Simulation summary

Within WC, AgRb2AsF6 (space group Fm-3m, cubic) (in the Rb2NaAsF6 lattice) is found to have a calculated min. direct gap of 3.085 eV.
Mg6SSe2Te3 (space group Pm, monoclinic) was studied in DFT (PBEsol), where its effective mass of electrons equals 0.20 m_0.